trigonal Y₂ZrIr₃ in No. 164 was studied in HSE06, where its volume equals 19.1 Å³/atom.

Within r2SCAN, orthorhombic MgCa₃O₄ in No. 65 (remark: without LO-TO splitting) is found to have a highest zone-center phonon frequency of 538 cm-1.